1. In-Ga-Zn oxide (amorphous, 3:1:1 metal atomic ratio), In atom (neighbours O at 2.13, 2.14, 2.18, 2.22 and 2.29 Å; H at 1.91 Å; nearest metal Zn at 3.09 Å; 1.91 Å from the defect) at an O vacancy holding one H (charge +1; as H on metal; the missing O was bonded to 3 In; nearest metals In at 2.0 Å, In at 2.1 Å, In at 2.2 Å, In at 3.2 Å and Ga at 3.6 Å): LAK on r²SCAN geometries (remark: such values missed their lab check, which had only other elements; a learned potential made the glass) ¹¹⁵In NMR quadrupolar coupling parameter C_Q -172 MHz, quadrupolar asymmetry 0.44
2. perovskite SrTiO3:Ca (4 Ca_Sr per 8 f.u.), one quasi-random cell, (001) film at -3% biaxial strain, space group P42mc, pseudocubic axes a ≤ b, single domain at 0 K and fixed strain: DFT (LDA) (remark: the same calculation in r2SCAN+rVV10 missed its lab check; the perovskite cell's tilts and polarity may come from its cation order; for one orientation of the dopants; the cell is polar, so this may be a frozen ferroelectric's response; omits the quantum motion that keeps real SrTiO3 non-polar) cross-plane relative permittivity εr from the D–E chord between ±1 MV/cm 32.8, induced out-of-plane polarisation at a field of 1 MV/cm, in the stiffer sense 2.66 μC cm⁻², dielectric energy storage density under 1 MV/cm perpendicular to the film for the stiffer field sign 1.31 J/cm³
3. an isolated pair of neutral Ar and Br atoms, lowest electronic state found, relative to the separate atoms: scalar-relativistic LDA (remark: not checked against measurements) E_int at R = 1.8 Å 5.686 eV, E_int at R = 2 Å 2.472 eV, E_int at R = 2.2 Å 0.907 eV, E_int at R = 2.4 Å 0.200 eV, E_int at R = 2.6 Å -0.078 eV, E_int at R = 2.8 Å -0.159 eV
4. aqueous Y-O scission with HCl as the etching species (YCl2(H2O)-OY(OH)2(H2O) cluster for Y2O3), 1 M pre-complexed etchant, +3 explicit H2O, new metal-ligand bond forms first: ωB97M-V/C-PCM//B3LYP-D4 (remark: this method missed its lab check; includes the metal's uptake of water; the metal may hold too few waters; forms with a further bridge, which can be much lower, were left out) G_rel of the reactant complex (RC) at 25 °C, with the infinitely separated reactants set to zero -186.8 kJ mol⁻¹, free energy of the Y–Cl bond-forming transition state TS1 relative to the isolated reactants at 25 °C -179.0 kJ mol⁻¹, relative Gibbs energy of intermediate 1 (bond intact, new group other than H2O on the metal center, 25 °C, separated reactants = 0) -214.1 kJ mol⁻¹, free energy of the second transition state (2 hydrogen transfers) with respect to the isolated reactants at 25 °C -136.2 kJ mol⁻¹, G_rel of intermediate 2 after coordination of a new non-water ligand to the metal and before bond cleavage (25 °C, reference: separated reactants) -117.2 kJ mol⁻¹, ΔG‡ for Y-O bond cleavage via TS3 measured from the separated reactants at 25 °C -113.3 kJ mol⁻¹
5. hydroxylated α-cristobalite SiO2(101) with 4.9 single silanols per nm², reaction O-Hf(C5H5)(OH)2* + H2O → O-Hf(OH)3* + CpH (co-reactant's ligand exchange; following O-H* + HfCp(NMe2)3 → O-Hf(C5H5)(NMe2)2* + HNMe2 and then O-Hf(C5H5)(NMe2)2* + H2O → O-Hf(C5H5)(NMe2)(OH)* + HNMe2 and then O-Hf(C5H5)(NMe2)(OH)* + H2O → O-Hf(C5H5)(OH)2* + HNMe2; the grafted Hf is bonded to one O of the surface), 1.63 nm² supercell: r²SCAN+rVV10 Hf-O internuclear distance across the new bond in the optimized product structure 1.91 Å
6. tetragonal strontium ruthenium arsenide (SrRu2As2) (space group No. 139), r2SCAN-optimized geometry: DFT-PBEsol average Fermi velocity 5.20 ×10⁵ m/s
7. gas-phase reaction Zr(NMe2)4(OMe2) → Zr(NMe2)4 + Me2O: r²SCAN-D4//PBE0-D3(BJ) (remark: not checked against measurements) bond dissociation energy at 298 K (as an enthalpy) 40.2 kJ mol⁻¹
8. (110) MgF2, reaction Mg(NH3)2* + 2 F* → Mg vacancy + MgF2(NH3)2(g) at a top Mg atom (originally bonded to 5 F), 1.58 nm² supercell: ωB97M-V//r²SCAN+rVV10 (remark: not checked against measurements; a state may be metastable) energy change on desorption of the etch product 5.21 eV
9. cubic Al (space group No. 225), unsupported (111) film with a thickness of 0.92 nm, made, d = 4 ML, current parallel to [10-1], T = 300 K: RPBE on rescaled r²SCAN geometries (remark: not checked against measurements) conductance per unit width in the ballistic limit (Fermi energy shifted by -0.2 eV) 14.7 G₀/nm, conductance per unit width in the ballistic limit (Fermi energy shifted by -0.1 eV) 15.6 G₀/nm, conductance per unit width in the ballistic limit (Fermi energy shifted by +0.1 eV) 16.1 G₀/nm, conductance per unit width in the ballistic limit (Fermi energy shifted by +0.2 eV) 16.3 G₀/nm
10. SiF4 adsorbed on Si(100)-(2×1), with one H on each dimer atom, coverage 0.85 per nm², intact: ωB97M-V//r²SCAN+rVV10 (remark: not checked against measurements) adsorbate binding energy Eb (more negative = stronger binding) -0.27 eV
11. Ge(001)-2x1:H, reaction Si (second layer) + Ge (top layer) → Si (top layer) + Ge (second layer) (direct exchange between the top two layers; the two bonded atoms swap places directly, with no adatom or vacancy to help), 2.56 nm² supercell: HSE06-D3(BJ)//r²SCAN+rVV10 (remark: not checked against measurements) activation energy 3.19 eV, ΔE‡_rev 3.31 eV
12. Ga_i in a-SiN:H ([H] = 20 at.%), charge state +1, averaged over the lowest-energy site in each cell: DFT-r2SCAN (remark: the glass is a bond-switching model; the guest binds to a flaw of the glass in some cells) q_Bader(Ga) 1.01 e, total spin magnetic moment 0 μB
13. substitutional P at a site 5.2 Å below the Rh(110) surface: BEEF-vdW on rescaled rev-vdW-DF2 geometries (remark: the same calculation in rev-vdW-DF2 missed its lab check on pure metals) E_subst for P replacing Rh, with μ(P) = E(PH3, gas) − (3/2)E(H2, gas) and μ(Rh) = E(solid Rh) per atom -0.46 eV
14. MeSH adsorbed on bare Ru(0001), molecular adsorbate, areal density 0.99 nm⁻²: rev-vdW-DF2 (remark: at best metastable, as a reacted form is lower in r2SCAN+rVV10) d_min(S_ads-Ru_surf) 2.33 Å
15. third transition state in the aqueous cleavage of the B-O bond of B(OH)2-OSi(OH)3 (a cluster model of borosilicate glass) by water (helped by H2SO4), 3 further explicit waters, etchant at 1 mol/L, its parts already together, associative path; at this point: B-O breaks: ωB97M-V/SMD//B3LYP-D4 Wiberg bond order between the central B and the leaving O 0.38, partial charge on the central B from IAO population analysis 0.92 e, IAO charge on the leaving O -0.81 e
16. AlN(10-10) with 1 ML OH atop surface Al and 1 ML H atop surface N (one per site), band of the Al-O stretch of OH bonded to Al (one mode per cell), 0.9 nm² surface cell: rev-vdW-DF2 average length of the stretching bonds 1.752 Å
17. splitting of chemisorbed Hf(CH2) into a hafnium adatom and adsorbed CH2 on HfN(100) with a mixed hafnium/nitrogen termination: harmonic transition-state theory on RPBE//rev-vdW-DF2 (remark: the program warned about an electronic state) log10 kf(200 °C) in s⁻¹ -8.1, log10 kf(300 °C) in s⁻¹ -4.5, log10 kf(400 °C) in s⁻¹ -1.9, log10 of the backward rate constant in site⁻¹ s⁻¹ at 300 °C and unit coverages 9.3
18. copper (100) surface, bare before adsorption, with 15.8 × 10¹⁴ Cl atoms/cm² adsorbed, reaction 1/2 Cl2(g) → Cl(surface), 1.01 nm² supercell: rev-vdW-DF2//r²SCAN+rVV10 (remark: r2SCAN+rVV10 missed its lab check; a rebuilt layer, which a real surface needn't reach) mean energy of reaction for building up this coverage from zero -1.40 eV, average reaction energy from 11.8 per nm² to this coverage -0.84 eV
19. AbA BcB-stacked WS2 bilayer at 0° twist, biaxial strain ε = +2%, site order: bottom to top, uppercase = anion: rev-vdW-DF2 (remark: not checked against measurements) Δφ (electrostatic potential in vacuum, above minus below) -67.7 mV, rigid-layer shear (C) mode frequency 17.9 1/cm, out-of-plane rigid-layer mode frequency 30.0 1/cm, splitting between the two highest valence bands at K 76 meV, avg. ESP at upper-layer atoms minus avg. ESP at lower-layer atoms -67.2 mV
20. wz-AlN:Ca,Zr with 12.5% Ca and 12.5% Zr as percentages of all cation sites, stress-free, single Al36Ca6Zr6N48 special quasirandom structure, collective polarization reversal through the hexagonal-BN-like intermediate: DFT-r2SCAN (remark: the same calculation in r2SCAN+rVV10 missed its lab check; real films switch at far lower fields) intrinsic coercive field for forward switching, from the steepest slope of the energy path 22.5 MV/cm, intrinsic switching field from the maximum slope of the energy path, backward 20.5 MV/cm
21. borophosphosilicate glass with three B and two P to 14 Si (modelled as Si28B6P4O75), reaction Si-O + NH3 → Si-NH2 + H-O of one molecule with one Si-O bond, at one 1.61 Å bond picked as typical, with the attacked Si bonded to 4 O, and the leaving O to 2 Si at an angle of 150° to the bond: r²SCAN+rVV10 (remark: this method missed its lab check on reaction energies; the glass is a bond-switching model) Gibbs free energy of reaction at 25 °C with each gas at 1 bar 1.39 eV, Gibbs free energy of reaction at 400 °C with each gas at 1 bar 1.98 eV, Gibbs free energy of reaction at 900 °C with each gas at 1 bar 2.70 eV
22. hexagonal titanium ruthenium phosphide (TiRuP) (space group No. 189), r2SCAN-optimized geometry: DFT-PBEsol average Fermi velocity 2.10 ×10⁵ m/s
23. amorphous-like RuO2 layer on Ru(0001) with 3.8 surface OH per nm² (modelling Ru's native oxide), full inhibitor layer of aniline (bound by aniline + OH* → C6H6N* + H2O), lateral cell area 1.57 nm², 3.8 molecules per square nanometre: RPBE//r²SCAN+rVV10 (remark: r2SCAN+rVV10 missed its lab check on layers' densities and losses; its electronic state is in doubt; one patch of a glass that a learned potential made; sensitive to the site; the layer with a gap isn't in its best packing) reaction energy for re-adsorption of the most weakly bound molecule 0.52 eV
24. cubic Ni-Al compound Ni3Al (space group No. 221), interstitial Cl atom, another low site, Cl next to 6 Ni, host Ni displaced off the lattice sites, 1.21 Å from the nearest ideal Ni site: DFT-r2SCAN (remark: run without spin, though r2SCAN would give the crystal moments; rough, from a coarse k-mesh) relaxation volume 22.2 Å³
25. tetragonal calcium cobalt silicide (CaCo2Si2) (space group No. 139), r2SCAN-optimized geometry: DFT-PBEsol product of bulk resistivity and electron mean free path for current along a, with constant mean free path 16.9 ×10⁻¹⁶ Ω m², product of bulk resistivity and electron mean free path for current along c, with constant mean free path 12.3 ×10⁻¹⁶ Ω m², resistivity × mean free path (constant MFP, based on direction-averaged conductivity) 15.0 ×10⁻¹⁶ Ω m²
26. amorphous In-Zn oxide (In:Zn = 1:2), Zn atom (bonded to 4 O; 3.07 Å from the defect) at interstitial H (charge +1; as a hydroxyl; nearest metals Zn at 2.5 Å, Zn at 2.5 Å, In at 2.7 Å, In at 2.9 Å and Zn at 3.1 Å): HSE06 on r²SCAN geometries (remark: such values missed their lab check; a learned potential made the glass; includes a lasting rearrangement of the glass) ⁶⁷Zn quadrupole coupling constant (C_Q) -11.2 MHz
27. La⁺ + SH⁻ ion-pair channel in electron collisions with gas-phase La(SH): CCSD(T)//ωB97X-D3(BJ) (remark: not checked against measurements; an atom's spin-orbit lowering may be too small) thermodynamic threshold (T = 0 K) 7.16 eV
28. a-InGaZnO4 (6.9 OH/nm²), Hf atom (in Cl3Hf; bonded to 3 Cl, and to 2 O of the surface) of the adsorbed product of the step O-H* + HfCl4 → O-HfCl3* + HCl, 0.86 nm⁻² coverage: r²SCAN+rVV10 (remark: one small patch, and a learned potential made the glass; the surface is metastable, as it has a lower form; the product may have lower forms) min. Hf-Cl bond distance 2.37 Å, largest bond length d(Hf–Cl) 2.54 Å, minimum Hf–O bond distance to the substrate 1.86 Å, longest Hf–O bond length to the surface 2.13 Å, Δz above the uppermost heavy atom of the adsorbate-free surface 0.7 Å
29. In-Ga-Zn oxide (amorphous, 3:2:1 metal atomic ratio), Ga atom (bonded to 5 O at 1.88 to 2.16 Å), non-defective cell, melt-quench realization 1: LAK on r²SCAN geometries (remark: such values missed their lab check; a learned potential made the glass) ⁷¹Ga NMR quadrupolar coupling parameter C_Q -15.0 MHz
30. attack of HF(aq) that breaks the Si–N bond of Si(OH)2F-NHSiH3 (a cluster representing silicon nitride), 1 M etchant, 3 more waters treated explicitly, associative channel: DLPNO-CCSD(T)/CBS//B3LYP-D4 plus ωB97M-V/SMD solvation (remark: this method missed its lab check; the change with temperature is unreliable; ωB97M-V's Si-N barriers are far below those from measured etch rates) base-10 logarithm of the per-bond Eyring rate in s⁻¹ at 80 °C and an etchant concentration of 1 mol L⁻¹ 3.6
31. isolated Mn⁰–Y⁰ atom pair, lowest-energy electronic solution found: scalar-relativistic r²SCAN energy spacing of the two most stable electronic configurations identified at an interatomic distance of 0.7 Å 0.30 eV, energy spacing of the two most stable electronic configurations identified at an interatomic distance of 1.3 Å 0.87 eV, energy spacing of the two most stable electronic configurations identified at an interatomic distance of 1.4 Å 0.19 eV, energy spacing of the two most stable electronic configurations identified at an interatomic distance of 1.5 Å 0.37 eV, energy spacing of the two most stable electronic configurations identified at an interatomic distance of 1.6 Å 0.87 eV, energy spacing of the two most stable electronic configurations identified at an interatomic distance of 1.8 Å 0.07 eV
32. gas-phase reaction NH3 + Si(OH)3(Si(OH)3) → SiH(OH)3 + Si(OH)3(NH2), second reactant: a molecular model of an oxygen vacancy, which is an Si-Si bond; surface modeled: silica: transition-state theory with Eckart tunneling on CCSD(T)//ωB97X-D3(BJ) (remark: not checked against measurements; another of the model's groups binds in the highest saddle, which may lie too low; one step's saddle wasn't found in DFT) log10 of the high-pressure-limit rate constant (cm³ molecule⁻¹ s⁻¹) at 100 °C -27.5, log10 of the high-pressure-limit rate constant (cm³ molecule⁻¹ s⁻¹) at 200 °C -24.7, log10 of the high-pressure-limit rate constant (cm³ molecule⁻¹ s⁻¹) at 300 °C -22.9, log10 of the high-pressure-limit rate constant (cm³ molecule⁻¹ s⁻¹) at 400 °C -21.6